Calculated properties

Task: estimate the DFT (LDA) result for InB3N4 [Pmm2] (remark: doubtful: it includes the strain energy of another functional's geometry).
Answer: E_form -0.3 eV per atom